DFT results

Q: What does HSE give for an O vacancy near the interface of orthorhombic Hf₀.₅Zr₀.₅O₂(100) on amorphous Al₂O₃ (distance to interface 1 = 3.4 Å, in a-Al₂O₃, Al coordination number 3) (remark: one site in one model; a metastable level; the defect moves or rebonds away from this site; a lower structure may be missing; this method missed its lab check; includes rebonding)?
A: The Franck–Condon level for the +1 → +2 charge change, measured up from the VBM of orthorhombic Hf₀.₅Zr₀.₅O₂ is 1.96 eV and the mass-weighted atomic displacement on charge capture or emission, ΔQ (+2/+1) is 9.2 amu^½ Å.